Formula, Space group, Method, Result
SrNi2Ga2, No. 129, PBEsol, "C33 113.6 GPa; C44 32.96 GPa; Poisson's ratio νH in the Hill approximation 0.362; longitudinal wave velocity of the polycrystalline aggregate 4.324 km/s; speed of sound (shear waves, polycrystal) 2.008 km/s; Debye temperature ΘD from the average sound velocity 260.8 K"
RhGa4Al, No. 140, HSE06, C33 211.9 GPa; C44 16.60 GPa; Poisson's ratio νH in the Hill approximation 0.355
Ba4CaAg, No. 123, PBEsol, "C33 18.66 GPa; C44 9.74 GPa; Poisson's ratio νH in the Hill approximation 0.270; longitudinal wave velocity of the polycrystalline aggregate 2.376 km/s; speed of sound (shear waves, polycrystal) 1.334 km/s; Debye temperature ΘD from the average sound velocity 123.1 K"
AgCu5, No. 123, PBEsol, "C33 171.4 GPa; C44 85.06 GPa; Poisson's ratio νH in the Hill approximation 0.364; longitudinal wave velocity of the polycrystalline aggregate 4.765 km/s; speed of sound (shear waves, polycrystal) 2.202 km/s; Debye temperature ΘD from the average sound velocity 320.2 K"